Calculations on tetragonal MnCoAl2 (space group P4/mmm, #123) with GGA-PBEsol yield a magnetization M of 0.37 μB/atom. With r²SCAN, we obtain for LaIrPb2 (space group Cmcm) a density of states within about 0.2 eV of the Fermi energy of 0.510 states/eV per atom. Calculations on orthorhombic DyCoAl2 (space group Cmcm, #63) with GGA-PBEsol yield a calculated bandgap energy of 0.00 eV. Calculations on Ag9Au (space group Pmmm) with EAM (force field) yield a lowest ω_opt(Γ) (< 0 if imaginary) of 26.50 cm-1. With MN15-L, we obtain for rhombohedral Ti2CoVSi2 (space group R3m, #160) a magnetization M of 0.30 μB/atom. Calculations on orthorhombic Y2ZnN (space group Cmcm, #63) with PET-OMat-S (machine-learned potential) yield a lowest ω_opt(Γ) (< 0 if imaginary) of 71.31 cm-1. With HSE, we obtain for rhombohedral MgSc2HfO6 (space group R3, #146) a calculated bandgap energy of 6.40 eV. Calculations on tetragonal Co4Ni3Ga (space group I4/mmm, #139) (+1% equibiaxial strain in (001)) with MS1 yield a magnetization M of 1.06 μB/atom. With HSE, we obtain for orthorhombic Bi2O2Se (space group Immm, #71) (lattice fixed to that of Bi2O2S) a calculated bandgap energy of 1.33 eV. Calculations on monoclinic C7H8Te (space group P21, #4) with DD-PBE0 yield a calculated bandgap energy of 4.80 eV. With HSE, we obtain for cubic MnBiO3 (space group Pm-3m, #221) a density of states within about 0.2 eV of the Fermi energy of 0.106 states/eV per atom, a spin polarisation in the vicinity of the Fermi level of 64.07 % and a largest on-site spin moment of 3.573 μB. Measurements on MnBiO3 (monoclinic perovskite, C2) find an ordered moment of 3.2 μB (for Mn, 20 K, neutron powder diffraction). With HSE06+D3, we obtain for triclinic C9H7N3OTe (space group P-1, #2) (remark: doubtful) a conduction-band effective mass of 3.67 m₀. Calculations on orthorhombic CrPt (space group Pmma, #51) (-3% equibiaxial strain in (001)) with SevenNet-l3i5 (machine-learned potential) yield a total energy per atom referenced to zero strain of 35.12 meV per atom and an avg. in-plane stress (+ = tension) of -13.94 GPa. With r2SCAN+D3(BJ), we obtain for triclinic C14H12O8S4 (space group P-1, #2) (under 4.5 GPa pressure) a d_max from S to its first coordination shell of 1.749 Å and a dilatation ΔV/V of -19.03 %. With rMS-RPBEl, we obtain for tetragonal HfZr2Mg3 (space group I4/mmm, #139) (-3% equibiaxial strain in (110)) a density of states within about 0.4 eV of the Fermi energy of 0.720 states/eV per atom. Calculations on orthorhombic Co4RhNiAl6 (space group Imm2, #44) (uniaxial [001] strain of -1%) with PET-OMat-S (machine-learned potential) yield a total energy per atom referenced to zero strain of 0.790 meV per atom and a stress along the uniaxial loading direction (positive for tension) of -2.072 GPa. With r²SCAN, we obtain for tetragonal Ti4RuCo4Ni (space group P4/mmm, #123) (remark: doubtful: it includes the strain energy of another functional's geometry) a heat of formation of -0.29 eV per atom. Calculations on tetragonal Rb2TaBr2I4 (space group I4/mmm, #139) with SevenNet-l3i5 (machine-learned potential) yield an atomic volume of 41.3 Å³/atom. Calculations on monoclinic C16H6Cl2N4 (space group P21/c, #14) (under 1 GPa pressure) with r2SCAN+D3(BJ) (remark: doubtful: the cell may not be fully relaxed) yield a directionally averaged hole effective mass (harmonic mean) of 2.478 m₀. With r²SCAN, we obtain for trigonal In6N4PAs (space group P3m1, #156) (-2% equibiaxial strain in (0001)) an atomic volume of 18.5 Å³/atom. Calculations on orthorhombic YGaS3 (space group Pnma, #62) with r²SCAN yield a density of 4.263 g/cm3, a mean nearest-neighbour distance of 2.473 Å, a lattice constant a of 6.935 Å, a b lattice parameter of 9.105 Å, a lattice parameter c of 6.287 Å and a mean distance between the S site and its first-shell neighbors of 2.536 Å. Calculations on monoclinic CaPb2Te3 (space group C2/c, #15) with SG4 (remark: doubtful: it includes the strain energy of another functional's geometry) yield an E − E(Immm ordering) of 0.177 meV per atom. Calculations on rhombohedral NiAl (space group R-3m, #166) with RPA@r2SCAN yield a relative energy E_rel vs. the CsCl-type polymorph of 218.4 meV per atom. With r²SCAN, we obtain for monoclinic ZnInGeAs3 (space group Cm, #8) a heat of formation of -0.26 eV per atom.